InGaAs (87.5% In)/InGaAs (75% In) heterostructure grown on In0.75Al0.25As(001); HSE06 with spin–orbit coupling; conduction-band edge of In0.75Ga0.25As above that of In0.875Ga0.125As 0.0231 eV; valence-band edge of In0.875Ga0.125As above that of In0.75Ga0.25As 0.0390 eV; calculated band gap E_g of In0.875Ga0.125As 0.353 eV; calculated band gap E_g of In0.75Ga0.25As 0.415 eV
ZnCdSe (43.75% Zn)/Zn0.125Cd0.25Mg0.625S0.625Se0.375 heterostructure grown on InP(001); HSE06 with spin–orbit coupling; conduction-band edge of Zn0.125Cd0.25Mg0.625S0.625Se0.375 above that of Zn0.4375Cd0.5625Se 0.641 eV; valence-band edge of Zn0.4375Cd0.5625Se above that of Zn0.125Cd0.25Mg0.625S0.625Se0.375 0.697 eV; calculated band gap E_g of Zn0.4375Cd0.5625Se 1.68 eV; calculated band gap E_g of Zn0.125Cd0.25Mg0.625S0.625Se0.375 3.02 eV
In0.1875Al0.625Ga0.1875As/Al0.6875Ga0.3125As0.8125Sb0.1875 heterostructure grown on GaAs(001); HSE06 with spin–orbit coupling; conduction-band edge of Al0.6875Ga0.3125As0.8125Sb0.1875 above that of In0.1875Al0.625Ga0.1875As -0.0683 eV; valence-band edge of In0.1875Al0.625Ga0.1875As above that of Al0.6875Ga0.3125As0.8125Sb0.1875 -0.246 eV; calculated band gap E_g of In0.1875Al0.625Ga0.1875As 1.83 eV; calculated band gap E_g of Al0.6875Ga0.3125As0.8125Sb0.1875 1.52 eV
β-Ga2O3/β-Al0.5In0.25Ga1.25O3 heterostructure grown on β-AlGaO3(010); a dielectric-dependent hybrid with spin–orbit coupling; conduction-band edge of β-Al0.5In0.25Ga1.25O3 above that of β-Ga2O3 0.192 eV; calculated band gap E_g of β-Ga2O3 5.23 eV; calculated band gap E_g of β-Al0.5In0.25Ga1.25O3 5.25 eV
In0.1875Al0.125Ga0.6875P/AlP heterostructure grown on GaAs(001); HSE06 with spin–orbit coupling; conduction-band edge of AlP above that of In0.1875Al0.125Ga0.6875P -0.473 eV; valence-band edge of In0.1875Al0.125Ga0.6875P above that of AlP 0.469 eV; calculated band gap E_g of In0.1875Al0.125Ga0.6875P 1.89 eV; calculated band gap E_g of AlP 1.89 eV
GaAs/In0.25Al0.75As0.25P0.75 on In0.25Al0.75As0.25P0.75(001); HSE06 with spin–orbit coupling; conduction-band edge of In0.25Al0.75As0.25P0.75 above that of GaAs -0.0368 eV; valence-band edge of GaAs above that of In0.25Al0.75As0.25P0.75 0.746 eV; calculated band gap E_g of GaAs 1.34 eV; calculated band gap E_g of In0.25Al0.75As0.25P0.75 2.05 eV
GaAs/GaPSb (43.75% Sb) heterostructure grown on GaAs(001); HSE06 with spin–orbit coupling; conduction-band edge of GaP0.5625Sb0.4375 above that of GaAs 0.356 eV; valence-band edge of GaAs above that of GaP0.5625Sb0.4375 -0.317 eV; calculated band gap E_g of GaAs 1.30 eV; calculated band gap E_g of GaP0.5625Sb0.4375 1.34 eV
InGaSb (31.25% In)/InAlSb (81.25% In) heterostructure grown on InAs0.375Sb0.625(001); HSE06 with spin–orbit coupling (remark: a layer has next to no gap); conduction-band edge of In0.8125Al0.1875Sb above that of In0.3125Ga0.6875Sb 0.305 eV; valence-band edge of In0.3125Ga0.6875Sb above that of In0.8125Al0.1875Sb 0.109 eV; calculated band gap E_g of In0.3125Ga0.6875Sb 0.0412 eV; calculated band gap E_g of In0.8125Al0.1875Sb 0.455 eV
GaAs/In0.25Al0.4375Ga0.3125As0.875P0.125 heterostructure grown on GaAs(001); HSE06 with spin–orbit coupling; conduction-band edge of In0.25Al0.4375Ga0.3125As0.875P0.125 above that of GaAs 0.218 eV; valence-band edge of GaAs above that of In0.25Al0.4375Ga0.3125As0.875P0.125 0.205 eV; calculated band gap E_g of GaAs 1.30 eV; calculated band gap E_g of In0.25Al0.4375Ga0.3125As0.875P0.125 1.73 eV
Al0.3125Ga0.6875As0.6875Sb0.3125/AlAs heterostructure grown on GaAs(001); HSE06 with spin–orbit coupling; conduction-band edge of AlAs above that of Al0.3125Ga0.6875As0.6875Sb0.3125 -0.258 eV; valence-band edge of Al0.3125Ga0.6875As0.6875Sb0.3125 above that of AlAs 0.930 eV; calculated band gap E_g of Al0.3125Ga0.6875As0.6875Sb0.3125 1.30 eV; calculated band gap E_g of AlAs 1.97 eV
InAsP (62.5% P)/InGaP (87.5% In) heterostructure grown on InP(001); HSE06 with spin–orbit coupling; conduction-band edge of In0.875Ga0.125P above that of InAs0.375P0.625 0.185 eV; valence-band edge of InAs0.375P0.625 above that of In0.875Ga0.125P 0.205 eV; calculated band gap E_g of InAs0.375P0.625 0.956 eV; calculated band gap E_g of In0.875Ga0.125P 1.35 eV
AlAs/InGaAs (18.75% In) heterostructure grown on GaAs(001); HSE06 with spin–orbit coupling; conduction-band edge of In0.1875Ga0.8125As above that of AlAs -0.278 eV; valence-band edge of AlAs above that of In0.1875Ga0.8125As -0.659 eV; calculated band gap E_g of AlAs 1.97 eV; calculated band gap E_g of In0.1875Ga0.8125As 1.03 eV
InAs/In0.9375Al0.0625As0.8125P0.1875 on InAs(110); HSE06 with spin–orbit coupling; conduction-band edge of In0.9375Al0.0625As0.8125P0.1875 above that of InAs 0.106 eV; valence-band edge of InAs above that of In0.9375Al0.0625As0.8125P0.1875 0.0718 eV; calculated band gap E_g of InAs 0.300 eV; calculated band gap E_g of In0.9375Al0.0625As0.8125P0.1875 0.477 eV
InP/In0.75Ga0.25As0.4375P0.5625 heterostructure grown on In0.75Ga0.25As0.4375P0.5625(001); HSE06 with spin–orbit coupling; conduction-band edge of In0.75Ga0.25As0.4375P0.5625 above that of InP -0.150 eV; valence-band edge of InP above that of In0.75Ga0.25As0.4375P0.5625 -0.204 eV; calculated band gap E_g of InP 1.39 eV; calculated band gap E_g of In0.75Ga0.25As0.4375P0.5625 1.04 eV
AgSbO3/KNbO3 heterostructure grown on SrTiO3(001); a dielectric-dependent hybrid with spin–orbit coupling (remark: this method failed a lab check: barrier for electrons); conduction-band edge of KNbO3 above that of AgSbO3 1.35 eV
GaAsP (56.25% P)/AlP heterostructure grown on In0.1875Al0.8125P(001); HSE06 with spin–orbit coupling; conduction-band edge of AlP above that of GaAs0.4375P0.5625 -0.698 eV; valence-band edge of GaAs0.4375P0.5625 above that of AlP 0.799 eV; calculated band gap E_g of GaAs0.4375P0.5625 2.00 eV; calculated band gap E_g of AlP 2.10 eV
GaAs0.3125Sb0.6875/Al0.875Ga0.125As0.4375Sb0.5625 on Al0.875Ga0.125As0.4375Sb0.5625(001); HSE06 with spin–orbit coupling; conduction-band edge of Al0.875Ga0.125As0.4375Sb0.5625 above that of GaAs0.3125Sb0.6875 0.381 eV; valence-band edge of GaAs0.3125Sb0.6875 above that of Al0.875Ga0.125As0.4375Sb0.5625 0.503 eV; calculated band gap E_g of GaAs0.3125Sb0.6875 0.620 eV; calculated band gap E_g of Al0.875Ga0.125As0.4375Sb0.5625 1.50 eV
AlGaSb (75% Al)/InAlAs (93.75% In) heterostructure grown on GaSb(110); HSE06 with spin–orbit coupling; conduction-band edge of In0.9375Al0.0625As above that of Al0.75Ga0.25Sb -1.36 eV; valence-band edge of Al0.75Ga0.25Sb above that of In0.9375Al0.0625As 0.358 eV; calculated band gap E_g of Al0.75Ga0.25Sb 1.34 eV; calculated band gap E_g of In0.9375Al0.0625As 0.334 eV
SrSnO3/PbHfO3 heterostructure grown on PbHfO3(001); a dielectric-dependent hybrid with spin–orbit coupling (remark: this method failed a lab check: barrier for electrons); conduction-band edge of PbHfO3 above that of SrSnO3 0.819 eV
β-AlIn0.25Ga0.75O3/β-(In0.125Ga0.875)2O3 heterostructure grown on β-AlIn0.25Ga0.75O3(010); a dielectric-dependent hybrid with spin–orbit coupling; conduction-band edge of β-(In0.125Ga0.875)2O3 above that of β-AlIn0.25Ga0.75O3 -0.878 eV; calculated band gap E_g of β-AlIn0.25Ga0.75O3 5.80 eV; calculated band gap E_g of β-(In0.125Ga0.875)2O3 4.87 eV
AlAs/InAlAs (31.25% In) heterostructure grown on In0.4375Al0.5625P(001); HSE06 with spin–orbit coupling; conduction-band edge of In0.3125Al0.6875As above that of AlAs 0.0947 eV; valence-band edge of AlAs above that of In0.3125Al0.6875As -0.312 eV; calculated band gap E_g of AlAs 1.97 eV; calculated band gap E_g of In0.3125Al0.6875As 1.75 eV
Zn0.75Cd0.25S0.8125Te0.1875/ZnCdS (75% Zn) heterostructure grown on GaAs(001); HSE06 with spin–orbit coupling; conduction-band edge of Zn0.75Cd0.25S above that of Zn0.75Cd0.25S0.8125Te0.1875 0.0491 eV; valence-band edge of Zn0.75Cd0.25S0.8125Te0.1875 above that of Zn0.75Cd0.25S 0.558 eV; calculated band gap E_g of Zn0.75Cd0.25S0.8125Te0.1875 2.12 eV; calculated band gap E_g of Zn0.75Cd0.25S 2.73 eV
InAs0.25P0.75/In0.6875Al0.3125As on InP(001); HSE06 with spin–orbit coupling; conduction-band edge of In0.6875Al0.3125As above that of InAs0.25P0.75 0.0838 eV; valence-band edge of InAs0.25P0.75 above that of In0.6875Al0.3125As -0.174 eV; calculated band gap E_g of InAs0.25P0.75 1.09 eV; calculated band gap E_g of In0.6875Al0.3125As 1.00 eV
SiGe (59.375% Ge)/Si heterostructure grown on Si0.75Ge0.25(001); HSE06 with spin–orbit coupling; conduction-band edge of Si above that of Si0.40625Ge0.59375 -0.367 eV; valence-band edge of Si0.40625Ge0.59375 above that of Si 0.495 eV; calculated band gap E_g of Si0.40625Ge0.59375 0.834 eV; calculated band gap E_g of Si 0.961 eV
ZnSSe (25% Se)/ZnS heterostructure grown on ZnS(001); HSE06 with spin–orbit coupling; conduction-band edge of ZnS above that of ZnS0.75Se0.25 0.0626 eV; valence-band edge of ZnS0.75Se0.25 above that of ZnS 0.313 eV; calculated band gap E_g of ZnS0.75Se0.25 3.01 eV; calculated band gap E_g of ZnS 3.39 eV
SiGe (81.25% Ge)/Ge heterostructure grown on Ge(110); HSE06 with spin–orbit coupling; conduction-band edge of Ge above that of Si0.1875Ge0.8125 0.0402 eV; valence-band edge of Si0.1875Ge0.8125 above that of Ge -0.128 eV; calculated band gap E_g of Si0.1875Ge0.8125 0.804 eV; calculated band gap E_g of Ge 0.716 eV
AlGaAs (50% Al)/AlGaAs (25% Al) heterostructure grown on GaAs(001); HSE06 with spin–orbit coupling; conduction-band edge of Al0.25Ga0.75As above that of Al0.5Ga0.5As -0.189 eV; valence-band edge of Al0.5Ga0.5As above that of Al0.25Ga0.75As -0.144 eV; calculated band gap E_g of Al0.5Ga0.5As 1.96 eV; calculated band gap E_g of Al0.25Ga0.75As 1.62 eV
In0.5Ga0.5As0.125Sb0.875/InAlSb (75% In) heterostructure grown on In0.5625Al0.4375Sb(001); HSE06 with spin–orbit coupling (remark: a layer has next to no gap); conduction-band edge of In0.75Al0.25Sb above that of In0.5Ga0.5As0.125Sb0.875 0.474 eV; valence-band edge of In0.5Ga0.5As0.125Sb0.875 above that of In0.75Al0.25Sb 0.0858 eV; calculated band gap E_g of In0.5Ga0.5As0.125Sb0.875 -0.00297 eV; calculated band gap E_g of In0.75Al0.25Sb 0.556 eV
InGaAs (12.5% In)/In0.1875Al0.1875Ga0.625As0.75Sb0.25 heterostructure grown on GaAs(001); HSE06 with spin–orbit coupling; conduction-band edge of In0.1875Al0.1875Ga0.625As0.75Sb0.25 above that of In0.125Ga0.875As 0.218 eV; valence-band edge of In0.125Ga0.875As above that of In0.1875Al0.1875Ga0.625As0.75Sb0.25 -0.297 eV; calculated band gap E_g of In0.125Ga0.875As 1.09 eV; calculated band gap E_g of In0.1875Al0.1875Ga0.625As0.75Sb0.25 1.01 eV
InAsSb (56.25% Sb)/InSb heterostructure grown on In0.5625Al0.4375Sb(001); HSE06 with spin–orbit coupling (remark: a layer has next to no gap); conduction-band edge of InSb above that of InAs0.4375Sb0.5625 0.412 eV; valence-band edge of InAs0.4375Sb0.5625 above that of InSb -0.270 eV; calculated band gap E_g of InAs0.4375Sb0.5625 -0.0284 eV; calculated band gap E_g of InSb 0.114 eV
In0.8125Ga0.1875As0.3125P0.6875/In0.8125Ga0.1875As0.5P0.5 heterostructure grown on InP(001); HSE06 with spin–orbit coupling; conduction-band edge of In0.8125Ga0.1875As0.5P0.5 above that of In0.8125Ga0.1875As0.3125P0.6875 -0.0673 eV; valence-band edge of In0.8125Ga0.1875As0.3125P0.6875 above that of In0.8125Ga0.1875As0.5P0.5 -0.0917 eV; calculated band gap E_g of In0.8125Ga0.1875As0.3125P0.6875 1.10 eV; calculated band gap E_g of In0.8125Ga0.1875As0.5P0.5 0.938 eV
β-Al0.25Ga1.75O3/β-Al0.75In0.5Ga0.75O3 on β-Al0.75In0.5Ga0.75O3(010); a dielectric-dependent hybrid with spin–orbit coupling; conduction-band edge of β-Al0.75In0.5Ga0.75O3 above that of β-Al0.25Ga1.75O3 -0.159 eV; calculated band gap E_g of β-Al0.25Ga1.75O3 5.06 eV; calculated band gap E_g of β-Al0.75In0.5Ga0.75O3 4.95 eV